Calculations on a substitutional Os impurity at the Ga site in α-gallium nitride (charge 0, spin 1/2, about Cs symmetry, nucleus: N with 3 Ga at 1.92 to 1.96 Å and 1 Os at 2.05 Å, 2.05 Å from the atom with the most spin, mean of 2 alike) with HSE06 hybrid DFT yield an a_iso(¹⁴N) of 10.1 MHz, a ¹⁴N dipolar HFCC A_dip (A∥ = A_iso + 2A_dip) of 3.07 MHz, a CQ(¹⁴N) of 0.72 MHz, an asymmetry parameter of the electric-field-gradient (EFG) tensor of 0.19, a ∫(ρ↑ − ρ↓) dV over the atom's Voronoi cell of 0.059 electrons and a PAW-sphere s spin population of the atom of 0.004 electrons.
With HSE06 hybrid DFT, we obtain for a substitutional S impurity at the N site in wurtzite aluminum nitride (space group P6_3mc, #186) (charge 0, spin 1/2, about Cs symmetry, nucleus: N with 4 Al at 1.85 to 1.90 Å, 3.29 Å from the atom with the most spin) an a_iso(¹⁴N) of 31.7 MHz, a ¹⁴N dipolar HFCC A_dip (A∥ = A_iso + 2A_dip) of 2.03 MHz, a CQ(¹⁴N) of -0.21 MHz, an asymmetry parameter of the electric-field-gradient (EFG) tensor of 0.75, a ∫(ρ↑ − ρ↓) dV over the atom's Voronoi cell of 0.058 electrons and a PAW-sphere s spin population of the atom of 0.010 electrons.